Calculated properties

| crystal | system | theory | average Bader charge of Pr [e] | average Bader charge of Zr [e] | average Bader charge of O [e] |
|---|---|---|---|---|---|
| t-phase ZrO2 (P42/nmc) with 6.25% Pr (cation-site basis) and 1.56% compensating O vacancies (O-site basis) | no applied stress, one SQS realization with cell contents Zr30Pr2O63 | r²SCAN+rVV10 | 2.22 | 2.69 | -1.35 |